Computed values

## amorphous SiO2 with 4.1 OH per nm², band of the O-H stretch of OH bonded to Si (2 modes per cell) at the reacting site before the step O-H* + SiH3(NiPr2) → O-SiH3* + HNiPr2, 1.5 nm² cell
DFT (PBEsol) results
remark: one small patch, and a learned potential made the glass
mean length of the stretching bonds: 0.970 Å

## Si(111) slab with a single H atom adsorbed on every top-layer atom, band of the symmetric C-H stretch of CH3 bonded to Si (3 modes per cell) at the reacting site after the step Si-H* + SiMe3(NMe2) → Si-SiMe3* + HNMe2, 1.2 nm² supercell
DFT (PBEsol) results
remark: the product may have lower forms
mean length of the stretching bonds: 1.104 Å

## amorphous Si$_{3}$N$_{4}$ surface terminated with 4.3 NH$_{2}$ and 4.3 NH groups per nm², band of the antisymmetric N-H stretch of weakly hydrogen-bonded NH2 bonded to Si (mixed with the symmetric N-H stretch of hydrogen-bonded NH2 bonded to Si; one mode per cell), 1.2 nm² supercell
rev-vdW-DF2 results
remark: one small patch, and a learned potential made the glass
mean length of the stretching bonds: 1.026 Å